DFT results

| compound | space group | system | theory | remark | result |
|---|---|---|---|---|---|
| non-crystalline In-Zn oxide of metal composition In:Zn = 1:2 | - | O atom (bonded to 1 In and 2 Zn; to 1 In and 3 Zn without the defect; 3.06 Å from the defect) at an O vacancy holding one H (charge -1; as H on metal; the missing O was bonded to 4 Zn; nearest metals Zn at 1.7 Å, Zn at 1.7 Å, Zn at 1.9 Å, Zn at 2.3 Å and Zn at 3.2 Å) | LAK on r2SCAN geometries | such values missed their lab check; a learned potential made the glass; it may ionize in a larger cell; metals trap two of the electrons, and in HSE06 such forms are almost never as stable as charge +1 | quadrupole coupling C_Q of ¹⁷O 3.68 MHz |
| α-GaN | - | complex of phosphorus replacing nitrogen and an interstitial hydrogen atom (P_N–Hᵢ), spin magnetic moments of 1 and 0 μB in charge states 0 and -1, respectively, metastable in charge state 0 | r2SCAN | one charge is never the lowest (negative U); such values missed their lab check | relaxation energy (charge 0, from the geometry of charge -1) 0.50 eV; Huang Rhys factor (charge 0, from the geometry of charge -1) 12; effective phonon energy (charge 0, along the 0/-1 configuration coordinate) 33 meV; relaxation energy (charge -1, from the geometry of charge 0) 0.74 eV; Huang Rhys factor (charge -1, from the geometry of charge 0) 15; effective phonon energy (charge -1, along the 0/-1 configuration coordinate) 43 meV |
| SiO2 on the polar faces of GaN | - | added O atom (bonded to 3 Ga at 1.89 to 1.90 Å; 1.0 Å into the GaN from the interface at the N face (000-1) of GaN) at an N dangling bond (backed by three Ga) with O in place of the N (charge 0; 1.0 Å into the GaN from the interface at the N face (000-1) of GaN) in a stack | PBEsol ΔSCF on HSE06 geometries | atoms' shifts narrowly missed their lab check; one small model of the interface; includes this model's interface dipole | core-level O 1s binding-energy shift (relative to the mean line inside the amorphous SiO2 without the defect) -0.49 eV; initial-state part of the O 1s shift (relative to the mean line inside the amorphous SiO2 without the defect) 1.16 eV; final-state (screening) part of the O 1s shift (relative to the mean line inside the amorphous SiO2 without the defect) -1.65 eV |
| GeSe₂ in the amorphous state | - | reaction Ge-Se + HBr → Ge-Br + H-Se of one molecule with one Ge-Se bond, breaking one 2.39 Å bond, chosen for its low saddle-point energy, between an attacked Ge with 4 Se ligands and a leaving Se linking 2 Ge at an angle of 103° | r2SCAN on r2SCAN+rVV10 geometries | the same calculation in r2SCAN+rVV10 missed its lab check on reaction energies; a learned potential made the glass; counted from a lower form of the glass | reaction energy (from the free gas and the empty glass, negative if favourable) 0.25 eV |
| Ga₂O₃ in the amorphous state | - | Ga atom (with a share of the trapped electrons; neighbours O at 1.93, 1.96, 1.98 and 1.98 Å; nearest metal Ga at 2.53 Å; 1.55 Å from the defect) at an O vacancy (charge 0; the missing O was bonded to 3 Ga; nearest metals Ga at 1.4 Å, Ga at 1.5 Å, Ga at 2.3 Å, Ga at 3.3 Å and Ga at 3.3 Å) | LAK ΔSCF on r2SCAN geometries | not checked against measurements; a learned potential made the glass | core-level Ga 2p binding-energy shift (relative to its element's mean in the defect-free film) -0.32 eV |
| bixbyite In2O3 | Ia-3 | Si on In's site next to a vacancy of In, charge -2, C1 symmetry, local vibrational mode: the highest of 4, mainly a stretch of O-Si | r2SCAN | - | share of the mode's kinetic energy (on an O 1.63 Å from the defect's Si) 0.61; share of the mode's kinetic energy (on the defect's Si) 0.34; share of the mode's kinetic energy (on an O 1.68 Å from the defect's Si) 0.02; angle of the motion from a ⟨111⟩ direction (for the defect's Si) 22 degrees |
| amorphous In-Ga-Zn-O (In:Ga:Zn = 1:1:4) | - | H atom (neighbours Zn at 1.81 Å (which has 4 O), Ga at 1.85 Å (5 O), Zn at 2.22 Å (4 O); nearest O at 2.44 and 2.53 Å) at interstitial H (charge -1; as H on metal; nearest metals Zn at 1.8 Å, Ga at 1.8 Å, Zn at 2.2 Å, Zn at 2.5 Å and Zn at 2.7 Å) | HSE06 on r2SCAN geometries | such values missed their lab check, which had only other elements; a learned potential made the glass; usually not the lowest form at this charge; the sign means little, as η is near 1 | quadrupole coupling C_Q of ²H -0.033 MHz; field-gradient asymmetry η 0.91 |
| amorphous Ga-Zn oxide (Ga:Zn = 1:5) | - | Zn atom (neighbours O at 1.89, 1.94 and 1.98 Å; nearest metal Zn at 2.65 Å; 1.91 Å from the defect) at an O vacancy holding one H (charge 0; as H on metal; the missing O was bonded to 4 Zn; nearest metals Zn at 1.9 Å, Zn at 2.0 Å, Zn at 2.1 Å, Zn at 2.4 Å and Zn at 3.6 Å) | HSE06 on r2SCAN geometries | a learned potential made the glass; this form is never the stable one in HSE06 | net s spin on the atom (in its PAW sphere) 0.042 electrons; net p spin on the atom (in its PAW sphere) 0.051 electrons; net d spin on the atom (in its PAW sphere) 0.013 electrons |